At the r2SCAN+U level, CeNpO4 [Fd-3m] shows a theoretical electronic band gap of 0.5 eV.